Computed values

When gaseous SeCl(NEt2) (name: chloro(diethylamido)selenium) is calculated with ωB97X-D3(BJ), the Se Hirshfeld charge is 0.17 e, the Cl Hirshfeld charge is -0.18 e and the sum of Hirshfeld atomic charges over the diethylamido ligand is 0.01 e.
We ran HSE06+D3(BJ) on interstitially incorporated O close to where an amorphous SiO$_2$ film meets a single layer of MoS$_2$ (0.1 Å into the monolayer MoS2 from interface 1, bonded to 1 S at charge 0, bonded to 1 S at charge -2) (remark: one site in one model; one charge is only metastable; a charge may be bound only by the small cell; this method missed its lab check) and found that its ε$_{vert}$(-1 → 0) − E$_{VBM}$(monolayer MoS$_2$) is 1.80 eV, its lattice relaxation energy following the vertical -1 → 0 transition is 0.42 eV and its mass-weighted structural difference between the equilibrium geometries in charge states 0 and -1 is 4.0 amu^½ Å.